Computed values

Q: What does r2SCAN+rVV10 give for AsP (C2/m)?
A: The Im ε$_{inter}$ at ħω = 3 eV is 5.6 and the Im ε$_{inter}$ at ħω = 5 eV is 13.

Q: What does DFT-r2SCAN give for Pd$_2$Pt$_8$Ga (C2/m)?
A: The Im ε$_{inter}$ at ħω = 3 eV is 12 and the Im ε$_{inter}$ at ħω = 5 eV is 5.0.